DFT results

At the SCAN level, orthorhombic GeSiO$_{4}$ (Cmmm, orthorhombic) shows a calculated minimum direct band gap of 3.577 eV.
At the PET-OMAD-S (machine-learned potential) level, hexagonal TaVN$_{2}$ (P$\bar{6}$m2, hexagonal) (biaxially strained by +1% in the (0001) plane) shows a lowest optical phonon frequency at Γ (imaginary shown as negative) of 210.8 cm^-1.